First-principles data

We ran ωB97M-V//ωB97X-D3(BJ) on the gas-phase dissociative ionization e⁻ + Co(OMe)2 → Co(OMe)⁺ + OCH3 + 2 e⁻ (remark: not checked against measurements) and found that its thermochemical threshold at 0 K is 11.46 eV.